Computed values

## tetragonal Li₂CaNiH₄ [I-42m, tetragonal]
r²SCAN results
density: 2.57 g/cm³
formation energy with respect to competing phases: 81 meV/atom
cohesion energy: 2.81 eV per atom

## cubic NbZn₂ [Fd-3m, cubic], element: Zn
PBEsol, harmonic results
lowest Γ-point optical phonon frequency (PBEsol, negative if imaginary): 103 cm^-1
highest Γ-point phonon frequency without LO-TO splitting (PBEsol): 336 cm^-1
PBEsol frequency of the softest cell-doubling mode (negative values denote imaginary modes): 107 cm^-1
PBEsol frequency of the most unstable phonon mode (negative, or 0 if no mode is unstable): 0 cm^-1
highest phonon frequency calculated with PBEsol: 336 cm^-1
⟨ωph⟩ from PBEsol: 176 cm^-1

## cubic BaSrTi₂O₆ [Fm-3m, cubic]
r²SCAN with independent particles and HSE06's gap, where absorption reaches 1 per μm results
absorption onset (α = 1 μm⁻¹): 3.50 eV

## orthorhombic K₂AgSb [Cmcm, orthorhombic]
r²SCAN+rVV10 results
magnetic moment: 0.00 μ_B/atom